Simulation summary

TiNbGe4 (F222, no. 22), (001)-plane biaxial strain: -4.5% by CHGNet 0.3.0 (machine-learned potential) → energy relative to the unstrained cell 43.07 meV/atom, mean in-plane stress, positive in tension -7.939 GPa
CdZn3S4 (P3m1, no. 156), +2% equibiaxial strain in (0001), other strain components zero by Stillinger-Weber (force field) → energy relative to the unstrained cell 9.956 meV/atom, mean in-plane stress, positive in tension 3.770 GPa
Pb3S2Se (Immm, no. 71), uniaxial strain ε = +1.5% along [100] by GGA-PBEsol → energy relative to the unstrained cell 1.143 meV/atom, uniaxial stress, positive in tension 0.920 GPa
MnCo4Ni3 (P-4m2, no. 115), uniaxial strain ε = +2% along [001] by MEAM (force field) → energy relative to the unstrained cell 2.112 meV/atom, uniaxial stress, positive in tension 3.061 GPa
ZnTa2O6 (P42/mnm), -1.6% uniaxial strain along [110] by PET-OMat-S (machine-learned potential) → energy relative to the unstrained cell 2.883 meV/atom, uniaxial stress, positive in tension -4.913 GPa
ZrVTa2Ti2C6 (P3m1), -3% biaxial strain in the (0001) plane by PET-OMAD-S (machine-learned potential) → energy relative to the unstrained cell 32.50 meV/atom, mean in-plane stress, positive in tension -17.26 GPa
gallium mononitride (GaN), (0001)-plane biaxial strain: -0.75% by Tersoff (force field) → energy relative to the unstrained cell 1.698 meV/atom, mean in-plane stress, positive in tension -3.223 GPa
LiBiTi2O6 (R3, no. 146), (0001)-plane biaxial strain: +1% by SevenNet-0 (machine-learned potential) → energy relative to the unstrained cell 1.665 meV/atom, mean in-plane stress, positive in tension 2.240 GPa
TiMo3N4 (P-6m2), -1.6% uniaxial strain along [11-20] by MACE-MPA-0 (machine-learned potential) → energy relative to the unstrained cell 3.854 meV/atom, uniaxial stress, positive in tension -7.870 GPa
CoNiSi4 (P4/mmm, no. 123), (001)-plane biaxial strain: -3% by GGA-PBEsol (remark: doubtful) → energy relative to the unstrained cell 16.42 meV/atom
VHfCN (P4/mmm, no. 123), (001)-plane biaxial strain: +2% by MACE-MPA-0 (machine-learned potential) → energy relative to the unstrained cell 14.32 meV/atom, mean in-plane stress, positive in tension 10.05 GPa
NbMoS4 (P-6m2, no. 187), (0001)-plane biaxial strain: +1% by WC (remark: doubtful: it includes the strain energy of another functional's geometry) → energy relative to the unstrained cell 2.671 meV/atom
HgSiN2 (P3m1, no. 156), (11-20)-plane biaxial strain: +2.4% by r²SCAN → energy relative to the unstrained cell 13.36 meV/atom, mean in-plane stress, positive in tension 6.918 GPa
YInSc2Al2N6 (C2, no. 5), uniaxial strain ε = +1.6% along [010] by PET-OMAD-S (machine-learned potential) → energy relative to the unstrained cell 2.792 meV/atom, uniaxial stress, positive in tension 4.972 GPa
AgCuO (Cmcm, no. 63), +3% equibiaxial strain in (100), other strain components zero by PET-OMat-S (machine-learned potential) → energy relative to the unstrained cell 7.703 meV/atom, mean in-plane stress, positive in tension 2.502 GPa
nickel trialuminide (NiAl3) (R-3m, no. 166), (0001)-plane biaxial strain: -0.75% by EAM (force field) → energy relative to the unstrained cell 0.988 meV/atom, mean in-plane stress, positive in tension -1.537 GPa